{"formula": "C18H10O4", "sg": "P-1", "xc": "HISS", "CBM effective mass [m_0]": 1.25}